{"formula": "α-cristobalite SiO₂(101) surface with 2.4 trimethylsiloxy and 2.4 OH groups per nm²", "case": "band of the antisymmetric deformation of CH3 bonded to Si (24 modes per cell), 1.6 nm² supercell", "xc": "rev-vdW-DF2", "remark": "not checked against measurements; one of several forms of this termination", "infrared intensity (per cell, field normal to the surface) [km/mol]": 17}
{"formula": "p(2×2) asymmetric-dimer phase of bare Si(100)", "case": "band of the antisymmetric deformation of CH3 bonded to N (mixed with the antisymmetric deformation of CH3 bonded to C; scissor of CH2 bonded to C and N; 10 modes per cell) at the reacting site after the step Hf(NEtMe)4 → Hf(NEtMe)3* + NEtMe*, 1.2 nm² supercell", "xc": "PBEsol", "remark": "not checked against measurements; the product may have lower forms; rough, from few k-points", "infrared intensity (per cell, summed over both in-plane directions) [km/mol]": 230}